First-principles data

- Ru(acac)2(CO) adsorbed on Ru(0001), acac: acetylacetonate: rev-vdW-DF2 shortest bond from adsorbate Ru to surface Ru 2.41 Å, shortest bond from adsorbate C to surface Ru 1.99 Å, shortest bond from adsorbate O to surface Ru 2.08 Å, shortest bond from adsorbate H to surface Ru 1.88 Å, longest C-C bond length within the adsorbate 1.51 Å, longest Ru-O bond length within the adsorbate 2.14 Å